{"compound": "interstitial O in amorphous InGaZnO4", "system": "charge -2, as an oxide ion, with O bonded to Ga at 1.97 Å, Zn at 2.08 Å, In at 2.11 Å, In at 2.14 Å", "method": "r2SCAN meta-GGA", "remark": "a learned potential made the glass", "harmonic frequency of the defect's highest localized mode with the host clamped [cm-1]": 524, "Bader charge q_Bader of that O [e]": -1.29}